Crystal & Case & Theory & Remark & In 3d binding energy relative to the average for indium in the defect-free film [eV] \\
\hline
amorphous InGaZnO4 & In atom (neighbours O at 2.07, 2.09, 2.18, 2.23 and 2.59 Å; H at 1.83 Å; nearest metal Ga at 3.11 Å; 1.83 Å from the defect) at interstitial H (charge -1; as H on metal; nearest metals In at 1.8 Å, Zn at 2.0 Å, In at 2.2 Å, In at 2.7 Å and Zn at 2.8 Å) & r2SCAN ΔSCF & not checked against measurements; a learned potential made the glass; usually not the lowest form at this charge; without the cell's charged background, about 0.2 eV higher per unit of positive charge & -0.51 \\